DFT results

Q: What does r²SCAN give for Pd_ad on Pd/Si-terminated Pd₂Si(112̄1) (Fe₂P type) (top atoms rearranged into the most stable geometry found in the bulk-terminated surface cell) (remark: not checked against measurements; the crystal distorts easily, so it may depend on the cell; the path runs obliquely to this direction)?
A: The imaginary frequency of the transition state for diffusion along [112̄] (absolute value) is 0.8 THz.